Computed values

r²SCAN predicts that the Ge(Ga) defect in hexagonal MgPd2Ga (space group P6_3/mmc) (1 out of 8) has a substitution energy E_sub of 0.33 eV.
r²SCAN gives the Cd(Zn) defect in ilmenite-type ZnTiO3 (space group R-3) (1 out of 8) a substitution energy E_sub of 0.83 eV.
PBEsol predicts that the Hf(Zn) defect in hexagonal ZnS (1 out of 18) has a substitution energy E_sub of 1.70 eV.
rev-vdW-DF2 predicts that Sb substituting for Se (site 4 of 7) in HfSn3SSe7 (space group P3m1) (1 in 21) has a substitution energy E_sub of 1.46 eV.
HSE06 predicts that the Si(In) defect (site 1 of 2) in trigonal In2GaAl3P6 (space group P3m1) (1 out of 6) (remark: doubtful: it includes the strain energy of another functional's geometry) has a substitution energy E_sub of 1.15 eV.
PBEsol gives Ga substituting for Si (next to 1 Ge, 4 Mo, 4 Si and 1 W) in W2MoGe3Si3 (space group Fmm2) (1 in 12) (remark: doubtful: it relaxed to a cell whose proportions differ from the given one's by over 8%) a substitution energy E_sub of 0.56 eV.
PET-MAD-S 1.6 (machine-learned potential) predicts that As substituting for Se in CdHgSe2 (space group I-42d) (1 in 16) has a substitution energy E_sub of 1.41 eV.
vdW-DF2 predicts that Br substituting for F in PdPbF6 (space group R-3) (1 in 24) (remark: doubtful: it includes the strain energy of another functional's geometry) has a substitution energy E_sub of 1.75 eV.